Computed values

| compound | space group | case | method | remark | result | experimental value |
|---|---|---|---|---|---|---|
| tetragonal silver gallium telluride (AgGaTe2) | I4/mcm | - | PBEsol | - | density 7.242 g cm⁻³; mean NN distance 2.804 Å; length of lattice vector a 7.788 Å; unit-cell parameter c 6.545 Å; mean bond length between the Ag site and its 10 nearest neighbours 3.272 Å | AgGaTe2 (chalcopyrite, I-42d): density = 6.05 g/cm³ (X-ray) |
| tetragonal cerium nickel silicide (CeNiSi) | I41md | - | PBEsol+SOC | - | density of states within about 0.2 eV of the Fermi energy 1.577 states/eV per atom | - |
| monoclinic InAl7As7P | Cm | P = 6 GPa | PBEsol | doubtful | CBM effective mass 0.31 m0 | - |
| hexagonal TeO3 | P6322 | - | r2SCAN50 | - | calculated smallest valence-to-conduction band gap at the same k-point 5.270 eV; median optical transition energy E_med 13.85 eV | - |